Calculated properties

DFT (PBEsol) predicts that a Si atom occupying an Al lattice site in zinc blende aluminum arsenide (F$\bar{4}$3m) (1/16 substitution) (remark: doubtful) has a total spin magnetic moment of the cell of 0.058 μB and a maximum site-projected spin moment of 0.006 μB.

DFT (PBE) gives the neutral P self-interstitial in B3 Ga1 In2 N3 P3 (P31m) (36-atom host supercell) (remark: doubtful) a total spin magnetic moment of the cell of 0.407 μB and a maximum site-projected spin moment of 0.050 μB.

PBE+D3(BJ) predicts that a neutral Mo vacancy (site 1 of 4) in ordered MoS$_{0.25}$Se$_{1.75}$ (P3m1) (36-atom host supercell) (remark: doubtful: the moment doesn't fit the electron count, so bands are partly filled on this k-mesh) has a total spin magnetic moment of the cell of 0.750 μB and a maximum site-projected spin moment of 0.122 μB.

DFT (PBE) gives a neutral Hf vacancy (6-fold site) in Zr3Hf3N8 (Imm2) (28-atom cell) (remark: doubtful: the moment doesn't fit the electron count, so bands are partly filled on this k-mesh) a total spin magnetic moment of the cell of 1.87 μB and a maximum site-projected spin moment of 0.288 μB.

WC predicts that a neutral Li vacancy (site 2 of 2) in lithium orthothioborate (Pnma) (28-atom host supercell) has a total spin magnetic moment of the cell of 0.930 μB and a maximum site-projected spin moment of 0.149 μB.

DFT (PBEsol) predicts that a Cd atom occupying an Al lattice site (site 2 of 3) in ordered In$_{0.5}$Al$_{1.5}$O$_3$ (R3) (1/12 substitution) has a total spin magnetic moment of the cell of 1 μB and a maximum site-projected spin moment of 0.090 μB.

LDA (VWN) predicts that an As atom occupying a S lattice site (next to 3 Ti) in tin titanium sulfide (SnTiS$_4$) (P$\bar{3}$m1) (doped with 6.25% arsenic) (remark: doubtful) has a total spin magnetic moment of the cell of 0.003 μB and a maximum site-projected spin moment of 0.001 μB.

DFT (r2SCAN) gives a neutral K vacancy (9-fold site) in K4ZnAs2 (R-3m) (28-atom cell) a total spin magnetic moment of the cell of 1 μB and a maximum site-projected spin moment of 0.064 μB.

DFT (r2SCAN) gives a N atom occupying an O lattice site (next to 1 Si) in ordered HfGe$_{0.5}$Si$_{0.5}$O$_4$ (I$\bar{4}$m2) (doped with 12.5% nitrogen) a total spin magnetic moment of the cell of 1 μB and a maximum site-projected spin moment of 0.572 μB.

DFT (PBEsol) gives P substituting for O (4-fold site) in M'-YTaO4 (P2/c) (12.5% P) (remark: doubtful) a total spin magnetic moment of the cell of 0.200 μB and a maximum site-projected spin moment of 0.054 μB.

vdW-DF-cx gives a W atom occupying a Ta lattice site in aluminum tantalate (Cmmm) (1/4 substitution) a total spin magnetic moment of the cell of 0.997 μB and a maximum site-projected spin moment of 0.499 μB.

DFT (PBE) gives a neutral Si vacancy (site 2 of 2) in ordered Ge$_{0.5}$Si$_{2.5}$N$_4$ (I$\bar{4}$) (28-atom host supercell) a total spin magnetic moment of the cell of 4 μB and a maximum site-projected spin moment of 0.408 μB.

mBJ predicts that a Sn atom occupying a Bi lattice site in scandium bismuth aluminum oxide (ScBi$_2$AlO$_6$) (R$\bar{3}$) (1/8 substitution) has a total spin magnetic moment of the cell of 1 μB and a maximum site-projected spin moment of 0.416 μB.

DFT (LDA) predicts that a S atom occupying a Br lattice site in Br1 Cl2 Rb3 (P$\bar{6}$m2) (1/4 substitution) has a total spin magnetic moment of the cell of 1 μB and a maximum site-projected spin moment of 0.909 μB.

HSEsol gives a neutral Ga-on-Te antisite (next to 3 Ga) in a sheet of ordered Ga$_{0.5}$Al$_{0.5}$Te (in-plane strain ε$_{xx}$ = ε$_{yy}$ = -0.8%, 36 atoms per cell) (remark: doubtful) a total spin magnetic moment of the cell of 1 μB.

DFT (PBEsol) gives a neutral Li vacancy in lithium niobium bismuth oxide (Li$_2$NbBiO$_6$) (R$\bar{3}$) (40-atom host supercell) a total spin magnetic moment of the cell of 1 μB and a maximum site-projected spin moment of 0.123 μB.